DFT results

| Formula | System | Theory | KE(defect C)/KE(mode) | Modal KE fraction (O neighbour, 1.32 Å from defect C) | Modal KE fraction (O neighbour, 1.35 Å from defect C) |
|---|---|---|---|---|---|
| monoclinic hafnium(IV) oxide | Sc_Hf–C_O pair, charge +3, at a 3-fold site of O, C1 symmetry, local vibrational mode: the highest of 3, mainly a stretch of O-C | r2SCAN | 0.63 | 0.29 | 0.07 |